DFT results

[r²SCAN+rVV10] Rb5Ce2GdS8 (space group C2/m), element: Gd: principal component of the electric field gradient at the gadolinium nucleus = 8.33 10²¹ V/m², EFG asymmetry parameter η at Gd = 0.18, quadrupole coupling of ¹⁵⁵Gd = 256.0 MHz, quadrupole resonance frequency of ¹⁵⁵Gd = 128.7 MHz